| compound | space group | case | functional | remark | result |
|---|---|---|---|---|---|
| SnSrF6 (0 0 1) surface | Fm-3m | 8.7 Å thick layer | LDA | - | calculated bandgap 5.30 eV |
| Hf3VO8 | C2/m | - | PBEsol0 | doubtful | calculated widest gap in the density of states around E_F 3.401 eV |
| SnGe8Si | R3m | In substituting for Ge (site 4 of 8), 1 in 24 | HSE | - | average DOS within approximately ±0.4 eV of the Fermi level 0.108 states/eV per atom |
| G-phase Al12Mn | - | - | OFR2 | - | average DOS within approximately ±0.4 eV of the Fermi level 0.299 states/eV per atom |
| Zn8MoTa3 | P3m1 | neutral Zn vacancy defect (site 2 of 4), cell size N_atoms = 36 | r²SCAN | - | average DOS within approximately ±0.4 eV of the Fermi level 0.451 states/eV per atom |
| NiSi (nickel monosilicide) | Pmmn | Ga dopant on a Ni site, 1 of 16 replaced | GGA-PBEsol | - | substitution energy E_sub 2.99 eV |
| Pt4SrBa8 | P-1 | neutral Ba vacancy defect (site 1 of 4), cell size N_atoms = 26 | AM05 | - | average DOS within approximately ±0.4 eV of the Fermi level 0.616 states/eV per atom |
| Ag12Cu2Zn | Immm | - | MACE-MPA-0 (machine-learned potential) | - | transverse elastic wave velocity in the polycrystal 1.554 km s⁻¹; θ_D from elastic constants 202.8 K |
| AuCo2Hf2 (1 0 0) surface | P4/mbm | 3.5 Å thick layer | PBEsol+SOC | - | net spin moment 0.27 μB/atom |
| Fe2O3 (iron(III) oxide) | R-3c | - | mBEEF | doubtful: the cells may be in different spin or electronic states, so their differences needn't come from the stated change | average DOS within approximately ±0.4 eV of the Fermi level 0.896 states/eV per atom |
| SrAuBi2 | P4/nmm | (100) surface, 9.5 Å film | r2SCAN+SOC | - | work function 3.50 eV |
| Hf2Ge | I4/mcm | Be dopant on a Ge site, 25% Be substitution | LDA (VWN) | - | average DOS within approximately ±0.4 eV of the Fermi level 0.778 states/eV per atom |
| Be2H3BO5 | P1 | neutral O vacancy defect (site 2 of 5), 33 atoms per supercell, pure elements as reference | LDA | doubtful: it includes the strain energy of another functional's geometry | E_f 7.62 eV |
| SnInMg2Sr (1 0 0) surface | I4mm | 9.3 Å thick layer | GGA-PBEsol | - | surface energy per unit area 0.83 J m⁻² |
| AlAgS2O8 | C2/m | - | LDA | - | average electron effective mass 0.76 mₑ |
| Zn5CdSSe5 | Cm | neutral Zn vacancy defect (site 4 of 5), 36 atoms per supercell, pure elements as reference | r2SCAN+D3(BJ)-ATM | - | E_f 3.76 eV |
| Ni5V (1 1 0) surface | C2/m | 9.4 Å thick layer | HSE | - | work function 4.69 eV |
| KMgSbBr4Cl2 | C2 | - | GGA-PBEsol | - | average volume per atom 32.4 A^3/atom |
| ordered NbW0.2Mo0.8 (1 0 1) surface | P4/mmm | 12.5 Å thick layer | GGA-PBEsol | - | work function 3.75 eV |
| TaZrLaN3 | P21/m | - | r2SCAN+SOC | - | average DOS within approximately ±0.4 eV of the Fermi level 0.303 states/eV per atom |
| D022 vanadium trialuminide | - | Hg dopant on an Al site (site 2 of 2), 1 of 27 replaced | HISS | - | average DOS within approximately ±0.4 eV of the Fermi level 0.234 states/eV per atom |
| AgAs2 | P21/c | (001) surface, 11.6 Å film | r2SCAN+D3(BJ) | - | surface energy per unit area 1.01 J m⁻² |
| Sr5N2S2 (0 1 0) surface | C2/m | 9.7 Å thick layer | HISS | doubtful: it includes the strain energy of another functional's geometry | surface energy per unit area 0.64 J m⁻² |
| Ti3B4 | Immm | Fe dopant on a Ti site (12-fold site), 6.67% Fe substitution | PBEsol+DMFT | - | max. long-lived d moment (PM state) 0.873 Bohr magnetons; highest instantaneous on-site magnetic moment of the d electrons 2.012 Bohr magnetons |